Computed values

| Formula | Case | Method | Remark | ¹⁷O NMR quadrupolar coupling parameter C_Q [MHz] |
|---|---|---|---|---|
| amorphous InGaZnO4 (cooled at 3 K/ps) | O atom (bonded to 1 In, 1 Ga and 2 Zn at 1.88 to 2.57 Å), defect-free, quenched sample 8 | r2SCAN with semicore states | such values missed their lab check; a learned potential made the glass | 3.89 |